First-principles data

compound & space group & system & functional & remark & result \\
\hline
zinc oxide (ZnO) & - & Cu at the Zn position complexed with an O vacancy defect (CuZn–VO), charge-state-specific ground-state geometry & DD-r2SCAN & not checked against measurements & lowest principal value of the elastic dipole (positive if it expands the crystal) (charge +1, Fermi level at the valence band top) 8.4 eV; middle principal value of the elastic dipole (positive if it expands the crystal) (charge +1, Fermi level at the valence band top) 10.4 eV; highest principal value of the elastic dipole (positive if it expands the crystal) (charge +1, Fermi level at the valence band top) 12.3 eV \\
Ir(111) with adsorbed SiH₃OC(CF₃)(CHC(CF₃)(O)) & - & - & rev-vdW-DF2 & some starts fell apart, so it may be short-lived & longest O-C bond length within the adsorbate 1.32 Å; longest C-C bond length within the adsorbate 1.56 Å; O-Si bond length within the adsorbate 1.71 Å; longest Si-H bond length within the adsorbate 1.49 Å; longest C-F bond length within the adsorbate 1.36 Å \\
gas-phase reaction Cu(NEt2) → Cu + NEt2 & - & - & a collision-limit estimate on r2SCAN-D4//PBE0-D3(BJ) & not checked against measurements & log10 of an upper bound on the high-pressure rate constant in s⁻¹ (200 °C) -5.4; log10 of an upper bound on the high-pressure rate constant in s⁻¹ (300 °C) -1.6; log10 of an upper bound on the high-pressure rate constant in s⁻¹ (400 °C) 1.1 \\
HfO₂/SiO₂/Si(001) & - & Si atom (bonded to 1 F at 1.60 Å, 1 O at 1.65 Å and 2 Si at 2.30 to 2.32 Å; bonded to the added F; 0.7 Å into the Si from the Si/SiO2 interface at the channel's upper face) at a Si dangling bond (backed by two Si and one O) with added F (charge 0; 0.2 Å into the Si from the Si/SiO2 interface at the channel's upper face) in a stack & PBEsol ΔSCF on HSE06 geometries & atoms' shifts narrowly missed their lab check; one small model of the interface; the frozen core made Si's shifts 12% too large in test molecules & core-level Si 2p binding-energy shift (relative to the mean line inside the Si without the defect) 1.71 eV; initial-state part of the Si 2p shift (relative to the mean line inside the Si without the defect) 0.96 eV; final-state (screening) part of the Si 2p shift (relative to the mean line inside the Si without the defect) 0.75 eV \\
H-free a-SiO_xC_y with 9 at.% C (cell composition Si₄₂C₁₀O₆₄) & - & reaction Si-O + H2O → Si-OH + H-O of one molecule with one Si-O bond, product structure for one 1.63 Å bond taken as typical, between an attacked Si with 3 O and 1 C nearest neighbours and a leaving O with 2 Si at 139° to the bond & r2SCAN+rVV10 & the glass is a bond-switching model; other bonds change too & distance from the attacked Si to the leaving O 3.21 Å; distance from the attacked Si to the molecule's O 1.72 Å; distance from the molecule's O to the transferred H 3.10 Å; distance from the leaving O to the transferred H 0.97 Å \\
MgIr₃Si₇ & R3̄c & r2SCAN-relaxed structure & PBEsol & - & ballistic conductance per area (across the (0001) plane) 0.282 ×10¹⁵ S/m²; ballistic conductance per area (across the (10-10) plane) 0.281 ×10¹⁵ S/m²; ballistic conductance per area (across the (11-20) plane) 0.280 ×10¹⁵ S/m²; ballistic conductance per area (across the (10-11) plane) 0.286 ×10¹⁵ S/m² \\
polar orthorhombic Hf₀.₅Zr₀.₅O₂ doped with 6.25% Sc (cation-site basis) with both compensating (1.56%) and uncompensated (3.12%) vacancies on the O sites & - & cell and ions relaxed to zero stress, single Hf₁₅Zr₁₅Sc₂O₆₁ SQS cell & r2SCAN+rVV10 & - & effective coordination number of O 3.4; mean bond length of O 2.132 Å \\
wurtzite GaN with Zn on 16.7% of the cation sites and Ta on 8.33% of the cation sites & - & stress-free, one quasi-random Ga36Zn8Ta4N48 cell, single domain & r2SCAN+rVV10 & not checked against measurements & piezoelectric constant e33 0.90 C/m²; piezoelectric constant e31 -0.37 C/m²; piezoelectric constant e15 -0.25 C/m²; piezoelectric constant e31,f of a clamped film -0.65 C/m² \\
activated complex in the gas-phase protolytic reaction between AlF₃ and HCOOH that yields Al(HCOO)F₂ and HF & - & along the singlet reaction coordinate & ωB97X-D3(BJ) & - & Al-F distance (breaking bond) 2.00 Å; Al-F Mayer bond order (breaking bond) 0.41; H-O distance (breaking bond) 1.72 Å; H-O Mayer bond order (breaking bond) 0.05; Al-O distance (forming bond) 1.86 Å; Al-O Mayer bond order (forming bond) 1.04 \\
gas-phase dissociative ionization e⁻ + AlMeI → AlI⁺ + CH3 + 2 e⁻ & - & - & CCSD(T)//ωB97X-D3(BJ) & not checked against measurements & thermochemical threshold energy at 0 K 10.21 eV \\
reaction Ru(C6H6)(chd)* → Ru(chd)* + C6H6* on Ru(0001) precovered with 7.5 O per nm² & - & 1.59 nm² cell, chd: 1,3-cyclohexadiene & RPBE//rev-vdW-DF2 & DFT didn't follow the whole path; the saddle is mainly another motion than the bond's breaking; the reactant is unbound in this method, so this means little & activation barrier from the adsorbed reactant 1.23 eV \\
anatase titanium dioxide & I4₁/amd & Co in an interstitial position (Coᵢ), minimum-energy geometry along the jump path & r²SCAN & a rival form or path lies close; not checked against measurements & relaxation volume (charge +3, Fermi level at the valence band top) 10.3 Å³; relaxation volume (charge +3, Fermi level at the conduction band bottom) 8.6 Å³ \\
gas-phase DEA reaction WFCl₅ + e⁻ → WCl₅ + F⁻ & - & - & ωB97M-V//ωB97X-D3(BJ) & not checked against measurements & thermochemical threshold energy at 0 K 0.24 eV \\
N-for-O substitution in amorphous In-Ga oxide with 2 In to every 1 Ga & - & charge +1, as N bonded to an O, with O bonded to Ga at 2.05 Å, In at 2.25 Å, and N bonded to Ga at 1.90 Å, In at 2.13 Å, In at 2.17 Å & r²SCAN & a learned potential made the glass & O-N bond length 1.471 Å; highest harmonic wavenumber of the defect's atoms, with the host held 881 cm-1; Bader charge of that O -0.88 e; Bader charge of that N -0.89 e \\
clean Cu(110) & - & recoil ejection of Cu from the surface, kick along the outward normal to the Cu atom, which has 11 Cu-Cu bonds to the surface and lies 1.14 Å below the highest atom, 0.72 nm² cell at 0 K, one trajectory after a recoil of 5.978 eV & r2SCAN molecular dynamics & - & greatest force pulling the Cu back 1.75 eV/Å; rise of the Cu at the greatest force 2.91 Å; angle of its flight from the normal (as the Cu comes clear) 1 degrees; kinetic energy of its lateral motion (as the Cu comes clear) 0.00 eV; kinetic energy of the slab (as the Cu comes clear) 0.42 eV; largest displacement in the slab (as the Cu comes clear) 0.22 Å \\
an isolated pair of neutral Zn and Zr atoms & - & lowest electronic state found, relative to the separate atoms & scalar-relativistic r2SCAN & not checked against measurements; r2SCAN's free Zr atom has a configuration that isn't the lowest in CCSD(T) & interaction energy (1.6 Å apart) 10.98 eV; interaction energy (1.8 Å apart) 4.817 eV; interaction energy (2 Å apart) 1.805 eV; interaction energy (2.2 Å apart) 0.334 eV; interaction energy (2.4 Å apart) -0.341 eV; interaction energy (2.6 Å apart) -0.598 eV \\